With r2SCAN, we obtain for an O atom (bonded to 1 In, 1 Ga and 2 Zn; 2.55 Å from the defect) at interstitial H (charge -1; as H on metal; nearest metals Zn at 1.8 Å, Zn at 2.0 Å, Ga at 2.0 Å, Ga at 2.8 Å and Zn at 3.1 Å) in amorphous InGaZnO4 (cooled at 3 K/ps) (remark: not checked against measurements; a learned potential made the glass; usually not the lowest form at this charge; without the cell's charged background, about 0.2 eV higher per unit of positive charge; with the core hole its sign may differ) a ΔE_B(O 1s, initial state) with respect to the pristine-film O average of -0.28 eV and an initial-state oxygen 1s core-electron binding energy minus that of the same atom without the defect of -0.39 eV.